La2Pt4GeP3 [P-4m2] by DFT (r2SCAN) -> density of states at the Fermi level 0.35 per eV per atom
tetragonal GaMn3 [P4mm, No. 99] by DFT (r2SCAN) -> density of states at the Fermi level 0.73 per eV per atom